DFT results

crystal & system & theory & remark & segregation energy relative to the most stable site in bulk Rh (negative = favourable) [eV] \\
\hline
Pt diffusion along the coincidence interface of Rh(111) with Ti-terminated TiN(111) & matched at 16:13 surface cells, rotated by 13.9°, TiN strained by -0.4% and -0.4% & RPBE & the same calculation in r2SCAN missed its lab check; an idealized interface; metastable, as the host can rebuild around the defect & -0.31 \\
Zn diffusion along the Σ11 (113)[1-10] symmetric tilt grain boundary in fcc Rh & - & r2SCAN meta-GGA & this method missed its lab check & -0.13 \\
interphase-boundary diffusion of Si along coincidence-matched Rh(111)/N-terminated WC-prototype TaN(0001) & 16:13 surface unit cells, twist angle 13.9°, in-plane strain in TaN of 1.5% and 1.5% & DFT (PBEsol) & the same calculation in r2SCAN missed its lab check; an idealized interface & -0.39 \\